| crystal | symmetry | method | remark | net magnetic moment μ [μB/atom] | observed |
|---|---|---|---|---|---|
| FeAl2O4 (iron aluminum oxide) | Fd-3m, cubic | PBE0 | in its own antiferromagnetic order | 0.00 | - |
| KOs2O6 | Fd-3m | r2SCAN0 | in its own antiferromagnetic order | 0.00 | - |
| Ni3TeO6 | R3, rhombohedral | LAK | in its own antiferromagnetic order | 0.00 | - |
| inverse spinel NiFe2O4 | Imma | LAK | - | 0.29 | NiFe2O4 (inverse spinel, Fd-3m): saturation moment per atom 0.329 μB (extrapolated to 0 K) |